Task: estimate the r²SCAN result for an In atom (bonded to 6 O; 3.66 Å from the defect) at an O vacancy holding one H (charge -1; as H on metal; the missing O was bonded to 2 Ga and 1 Zn; nearest metals Ga at 1.9 Å, Zn at 2.1 Å, Ga at 2.7 Å, Ga at 3.1 Å and Zn at 3.4 Å) in non-crystalline InGaZnO₄ (remark: such values missed their lab check, which had only other elements; a learned potential made the glass; it may ionize in a larger cell; metals trap two of the electrons, and in HSE06 such forms are almost never as stable as charge +1; the sign means little, as η is near 1).
Answer: C_Q(¹¹⁵In) -166 MHz and EFG asymmetry parameter η 0.92

Q: What does r2SCAN+rVV10 give for yttrium-doped wurtzite Ga₀.₇₅Sc₀.₂₅N (2.08% of cation sites) (stress-free, one quasi-random Ga35Sc12YN48 cell, uniform polarization reversal through the layered hexagonal structure)?
A: The V‡ per cation site is 23.30 Å³, the axial ratio c/a of the saddle-point configuration is 1.333 and the theoretical electronic band gap (at the transition state) is 1.95 eV.

Task: estimate the r2SCAN-D4//PBE0-D3(BJ) result for the gas-phase reaction ZnMe2 + NH3 → ZnMe(NH2) + CH4 (remark: not checked against measurements; the barrier from the reactants' complex may be much higher).
Answer: one-step barrier height in enthalpy at 298 K with respect to the free reactants 97.7 kJ mol⁻¹

Task: estimate the vdW-DF2 result for AlMe2(OiPr) adsorbed on bare TiN(100) (coverage 0.86 per nm², intact).
Answer: d_min(O_ads-Ti_surf) 2.14 Å

Q: What does r²SCAN give for nickel replacing titanium (Ni_{Ti}) in anatase (TiO₂) (in its lowest form at each charge) (remark: not checked against measurements)?
A: The (-/2-) charge transition level above the VBM is 1.28 eV, the pressure coefficient of ε(-1/-2) − EV is 24 meV/GPa and the pressure coefficient of EC − ε(-1/-2) is -27 meV/GPa.

Task: estimate the r2SCAN ΔSCF on r2SCAN+rVV10 geometries result for an O atom (bonded to H and C; donating an H bond to O) of intact adsorbed acetylacetone (enol) on bare CoSi₂(111) slab whose topmost trilayer is Si–Co–Si (coverage 0.91 per nm²) (remark: its lab check passed, but had no case like this).
Answer: EB(O 1s) (EF = 0, calibrated to one experimental line) 532.91 eV

Q: What does PBE0-D3(BJ)//ωB97X-D3(BJ) give for the gas-phase dissociative electron attachment e⁻ + MoO2Cl(OiPr) → MoOCl(OiPr)⁻ + O (remark: not checked against measurements)?
A: The thermodynamic threshold energy at 0 K is 4.76 eV.

Q: What does transition-state theory with Eckart tunneling on PBE0-D3(BJ)//ωB97X-D3(BJ) give for the gas-phase reaction MoOF4 + Si(OH)(NH2)3 → MoO(OSi(NH2)3)F3 + HF (second reactant: a molecular model of a silanol on nitride; surface modeled: silicon nitride) (remark: not checked against measurements)?
A: The log₁₀ of the rate coefficient in cm³ molecule⁻¹ s⁻¹ at 100 °C in the high-pressure limit is -15.0, the log₁₀ of the rate coefficient in cm³ molecule⁻¹ s⁻¹ at 200 °C in the high-pressure limit is -15.1, the log₁₀ of the rate coefficient in cm³ molecule⁻¹ s⁻¹ at 300 °C in the high-pressure limit is -15.2 and the log₁₀ of the rate coefficient in cm³ molecule⁻¹ s⁻¹ at 400 °C in the high-pressure limit is -15.2.